Simulation summary

We ran DFT-PBE on an atomically thin sheet of HfSn3Se2S6 and found that its average in-plane Young's modulus of the sheet is 59.32 N/m.